Computed values

1. Si28B24N54C8H10 model of amorphous SiBCN with 8 at.% hydrogen, one CH4 molecule: rev-vdW-DF2 on r²SCAN+rVV10 geometries (remark: not checked against measurements; the glass is a bond-switching model; for the intact gas, which may also react with the glass; in some cells counted from a lower form of the glass) ΔE_sol (free gas → lowest-energy site, negative if exothermic, median over 5 cells) -0.39 eV
2. borophosphosilicate glass (Si28B6P4O75, B:P:Si = 3:2:14), one HF molecule: rev-vdW-DF2 on r²SCAN+rVV10 geometries (remark: not checked against measurements; the glass is a bond-switching model; for the intact gas, which may also react with the glass) ΔE_sol (free gas → lowest-energy site, negative if exothermic, median over 5 cells) -0.58 eV
3. a-SiO2 after densification, one CO2 molecule: rev-vdW-DF2 on r²SCAN+rVV10 geometries (remark: not checked against measurements; the glass is a bond-switching model) ΔE_sol (free gas → lowest-energy site, negative if exothermic, median over 5 cells) -0.04 eV
4. hydrogenated amorphous silicon carbonitride (SiCN:H) with 39% H (modelled as Si36N22C28H54), one N2 molecule: rev-vdW-DF2 on r²SCAN+rVV10 geometries (remark: not checked against measurements; the glass is a bond-switching model) ΔE_sol (free gas → lowest-energy site, negative if exothermic, median over 5 cells) -0.24 eV
5. amorphous hydrogenated silicon carbonitride (a-SiCN:H) containing 21 at.% hydrogen (Si46N32C26H28 model), one Xe atom: rev-vdW-DF2 on r²SCAN+rVV10 geometries (remark: not checked against measurements; the glass is a bond-switching model; in some cells counted from a lower form of the glass) ΔE_sol (free gas → lowest-energy site, negative if exothermic, median over 5 cells) -0.15 eV
6. fluorinated silica glass (SiOF) at 7 at.% F (simulated as Si36F8O68), one H2O molecule: PBE0-D3(BJ) on r²SCAN+rVV10 geometries (remark: not checked against measurements; the glass is a bond-switching model) ΔE_sol (free gas → lowest-energy site, negative if exothermic, median over 5 cells) -0.43 eV
7. methylated silica glass (SiCOH) with equal numbers of methyl groups and Si atoms (simulation cell Si22C22O33H66), one He atom: r²SCAN+rVV10 (remark: not checked against measurements; the glass is a bond-switching model) ΔE_sol (free gas → lowest-energy site, negative if exothermic, median over 5 cells) -0.03 eV, median of the minimum-energy-site solution energies of 5 cells (ZPVE included, free gas as reference, negative means bound) -0.01 eV
8. Nb2O5 glass, one H2 molecule: rev-vdW-DF2 on r²SCAN+rVV10 geometries (remark: not checked against measurements; a learned potential made the glass) ΔE_sol (free gas → lowest-energy site, negative if exothermic, median over 5 cells) -0.10 eV
9. TiSi2O6 glass, one H2 molecule: r²SCAN on r²SCAN+rVV10 geometries (remark: not checked against measurements; a learned potential made the glass; in some cells counted from a lower form of the glass) ΔE_sol (free gas → lowest-energy site, negative if exothermic, median over 5 cells) -0.05 eV
10. amorphous Al2O3, one H2 molecule: r²SCAN+rVV10 (remark: not checked against measurements; a learned potential made the glass) ΔE_sol (free gas → lowest-energy site, negative if exothermic, median over 5 cells) 0.08 eV, median of the minimum-energy-site solution energies of 5 cells (ZPVE included, free gas as reference, negative means bound) 0.21 eV
11. amorphous Si4O5N2, one H2 molecule: r²SCAN+rVV10 (remark: not checked against measurements; a learned potential made the glass) ΔE_sol (free gas → lowest-energy site, negative if exothermic, median over 5 cells) -0.13 eV, median of the minimum-energy-site solution energies of 5 cells (ZPVE included, free gas as reference, negative means bound) -0.06 eV
12. Si40O40N18C10H14 model of amorphous SiOCN with 11 at.% hydrogen, one Ar atom: rev-vdW-DF2 on r²SCAN+rVV10 geometries (remark: not checked against measurements; the glass is a bond-switching model) ΔE_sol (free gas → lowest-energy site, negative if exothermic, median over 5 cells) -0.27 eV
13. a-SiC:H with 42 at.% H (modeled as Si40C44H60), one H2 molecule: rev-vdW-DF2 on r²SCAN+rVV10 geometries (remark: not checked against measurements; the glass is a bond-switching model) ΔE_sol (free gas → lowest-energy site, negative if exothermic, median over 5 cells) -0.11 eV
14. OSG (SiCOH) with two methyl groups per three Si atoms (modeled as Si27C18O45H54), one Cl2 molecule: rev-vdW-DF2 on r²SCAN+rVV10 geometries (remark: not checked against measurements; the glass is a bond-switching model; for the intact gas, which may also react with the glass) ΔE_sol (free gas → lowest-energy site, negative if exothermic, median over 5 cells) -0.41 eV
15. TiO2 glass, one Ar atom: r²SCAN+rVV10 (remark: not checked against measurements; a learned potential made the glass) ΔE_sol (free gas → lowest-energy site, negative if exothermic, median over 5 cells) 1.04 eV, median of the minimum-energy-site solution energies of 5 cells (ZPVE included, free gas as reference, negative means bound) 1.07 eV
16. HfAl2O5 glass, one H2O molecule: rev-vdW-DF2 on r²SCAN+rVV10 geometries (remark: not checked against measurements; a learned potential made the glass; for the intact gas, which may also react with the glass; in some cells counted from a lower form of the glass) ΔE_sol (free gas → lowest-energy site, negative if exothermic, median over 5 cells) -0.31 eV
17. organosilicate glass (SiCOH) with CH3/Si = 1/3 (Si30C10O55H30 model), one Xe atom: r²SCAN on r²SCAN+rVV10 geometries (remark: not checked against measurements; the glass is a bond-switching model) ΔE_sol (free gas → lowest-energy site, negative if exothermic, median over 5 cells) 0.03 eV
18. a-SiO2 with OH:Si = 1:6 (Si36O75H6 cell), one Xe atom: PBE0-D3(BJ) on r²SCAN+rVV10 geometries (remark: not checked against measurements; the glass is a bond-switching model) ΔE_sol (free gas → lowest-energy site, negative if exothermic, median over 5 cells) -0.32 eV
19. amorphous Al2SiO5, one Ar atom: r²SCAN on r²SCAN+rVV10 geometries (remark: not checked against measurements; a learned potential made the glass; in some cells counted from a lower form of the glass) ΔE_sol (free gas → lowest-energy site, negative if exothermic, median over 5 cells) 0.54 eV
20. Si40O70 model of amorphous SiOₓ with x = 1.75, one Ar atom: rev-vdW-DF2 on r²SCAN+rVV10 geometries (remark: not checked against measurements; the glass is a bond-switching model) ΔE_sol (free gas → lowest-energy site, negative if exothermic, median over 5 cells) -0.25 eV
21. Si2N2O glass, one triplet O2 molecule: PBE0-D3(BJ) on r²SCAN+rVV10 geometries (remark: not checked against measurements; a learned potential made the glass; the search can miss sites where the gas takes an electron or reacts) ΔE_sol (free gas → lowest-energy site, negative if exothermic, median over 5 cells) 0.14 eV
22. Ta2O5 glass, one H2 molecule: r²SCAN+rVV10 (remark: not checked against measurements; a learned potential made the glass) ΔE_sol (free gas → lowest-energy site, negative if exothermic, median over 5 cells) -0.10 eV, median of the minimum-energy-site solution energies of 5 cells (ZPVE included, free gas as reference, negative means bound) -0.01 eV
23. threefold-coordinated (sp²) amorphous BN, one Xe atom: rev-vdW-DF2 on r²SCAN+rVV10 geometries (remark: not checked against measurements; the glass is a bond-switching model) ΔE_sol (free gas → lowest-energy site, negative if exothermic, median over 5 cells) -0.12 eV
24. organosilicate glass (SiCOH) with 25% of the bridging O atoms replaced by CH2 (Si32C16O48H32 supercell), one He atom: r²SCAN+rVV10 (remark: not checked against measurements; the glass is a bond-switching model) ΔE_sol (free gas → lowest-energy site, negative if exothermic, median over 5 cells) -0.03 eV, median of the minimum-energy-site solution energies of 5 cells (ZPVE included, free gas as reference, negative means bound) -0.02 eV
25. hydrogenated amorphous carbon (a-C:H, 36 at.% H, C96H54 cell), one NH3 molecule: r²SCAN on r²SCAN+rVV10 geometries (remark: not checked against measurements; the glass is a bond-switching model; for the intact gas, which may also react with the glass) ΔE_sol (free gas → lowest-energy site, negative if exothermic, median over 5 cells) -0.22 eV
26. phosphosilicate glass with one P to eight Si (modelled as Si32P4O74), one HCl molecule: rev-vdW-DF2 on r²SCAN+rVV10 geometries (remark: not checked against measurements; the glass is a bond-switching model; for the intact gas, which may also react with the glass) ΔE_sol (free gas → lowest-energy site, negative if exothermic, median over 5 cells) -0.43 eV